First-principles data

Ag6Au2Mn (P-1) was studied in v2-sregTM, where its near-Fermi-level density of states (DOS, window half-width ≈ 0.2 eV) equals 0.337 states/eV per atom, its electron spin polarization in an energy window around EF equals -17.82 % and its largest local spin magnetic moment μ_spin equals 4.033 μ_B. Within PBEsol, NiFe7 (Pmmm) (ε_biax = +1% in the (100) plane) is found to have a near-Fermi-level density of states (DOS, window half-width ≈ 0.2 eV) of 1.148 states/eV per atom, an electron spin polarization in an energy window around EF of -13.57 %, a largest local spin magnetic moment μ_spin of 2.568 μ_B, an E_strain of 1.141 meV/atom and a mean in-plane normal stress in the tension-positive convention of 1.955 GPa. Ni3Pt2B2 (C2/m) was studied in TASK, where its near-Fermi-level density of states (DOS, window half-width ≈ 0.2 eV) equals 0.418 states/eV per atom. Within LDA, Cr4Mo2V3 (P-3m1) (sheared by +3% between the [1-100] and [11-20] axes) is found to have a near-Fermi-level density of states (DOS, window half-width ≈ 0.2 eV) of 0.583 states/eV per atom.